GGA-PBE gives rhombohedral Al₈P₇As [R3m] an E_form of -0.61 eV atom⁻¹.
r²SCAN gives monoclinic W₃Ag [P2/m] (remark: doubtful: it includes the strain energy of another functional's geometry) an E_form of 0.51 eV atom⁻¹.
r²SCAN gives rhombohedral CdZn₄SeTe₄ [R-3m] an E_form of -0.29 eV atom⁻¹.
GGA-PBE gives cubic TiMo [Pm-3m] an E_form of -0.05 eV atom⁻¹.
PBE+D3(BJ) predicts that tetragonal Ca₂TeSe [P4/mmm] has an E_form of -1.91 eV atom⁻¹.
SevenNet-l3i5+D3(BJ) (machine-learned potential) predicts that LuScF6 [P-3m1] has an E_form of -4.06 eV atom⁻¹.
GGA-PBEsol predicts that monoclinic Ta₄NbMo₃C₄ [Pm] has an E_form of -0.46 eV atom⁻¹.
GGA-PBEsol predicts that trigonal Zn₆S₃Te₂Se [P31m] (remark: doubtful: it includes the strain energy of another functional's geometry) has an E_form of -0.58 eV atom⁻¹.
MS2 predicts that InGaNAs [Cm] (remark: doubtful: it includes the strain energy of another functional's geometry) has an E_form of 0.01 eV atom⁻¹.
GGA-PBE predicts that tetragonal Ba₂LaTaO₆ [P4/mmm] (remark: doubtful: it includes the strain energy of another functional's geometry) has an E_form of -2.81 eV atom⁻¹.
GGA-PBE predicts that RbGaCuN2 [P-4m2] (remark: doubtful: it includes the strain energy of another functional's geometry) has an E_form of 0.33 eV atom⁻¹.
PET-OMAD-S (machine-learned potential) predicts that trigonal In₂PSb [P3m1] has an E_form of -0.08 eV atom⁻¹.
GGA-PBE gives monoclinic HfZrNiP [P2₁/m] an E_form of -0.99 eV atom⁻¹.
r²SCAN gives rutile tungsten dioxide an E_form of -2.02 eV atom⁻¹. In the lab, WO2 (P21/c) shows a formation enthalpy of -589.9 kJ/mol (298 K).
PBE+U gives monoclinic Sc₂Mn₂Fe₂O₉ [P2₁/c] an E_form of -2.36 eV atom⁻¹.
DFT-LDA gives orthorhombic titanium aluminide (TiAl) [Pmm2] (remark: doubtful: it includes the strain energy of another functional's geometry) an E_form of -0.23 eV atom⁻¹. Experimentally, TiAl (P4/mmm) has a formation enthalpy of -73 kJ/mol (from fcc Al and alpha-Ti).